First-principles data

We ran HISS on orthorhombic Mg2PtPd3 in Cmmm, #65 and found that its average DOS within approximately ±0.4 eV of the Fermi level is 0.275 states/eV per atom.
When tetragonal ScCo2Sn in P4/mmm, #123 is calculated with r2SCAN, the speed of sound (shear waves, polycrystal) is 3.179 km s⁻¹ and the Debye temperature from elastic wave velocities is 426.7 K.
When a two-dimensional (2D) nanosheet of rhombohedral ordered Hf0.75Ti0.25S2 in R-3m, #166 (2 ML) is calculated with rVV10, the CBM depth below vacuum is 5.70 eV.
When hexagonal Hf5In3 in P63/mcm, #193 is calculated with SCAN, the average DOS within approximately ±0.4 eV of the Fermi level is 0.804 states/eV per atom.
When a neutral missing osmium atom (VOs) in monoclinic Rb2OsO2F4 in C2/m, #12 (36-atom supercell) is calculated with r2SCAN (remark: doubtful: the moment doesn't fit the electron count, so bands are partly filled on this k-mesh), the computed maximum bandgap in the neighbourhood of the Fermi energy is 0.680 eV and the computed ε(lowest unoccupied) − ε(highest occupied) is 0.000 eV.
We ran LDA on monoclinic FePdNi4 in C2/m, #12 and found that its net spin moment is 0.92 Bohr magnetons per atom.
We ran OFR2 on a tin substitutional on antimony (SnSb) in rhombohedral ordered LaAs0.5Sb0.5 in R-3m, #166 (1 out of 7) and found that its average DOS within approximately ±0.4 eV of the Fermi level is 0.329 states/eV per atom.
We ran SCAN+rVV10 on a (110) thin film of CaYIr (around 7 Å in thickness) and found that its IP is 3.24 eV.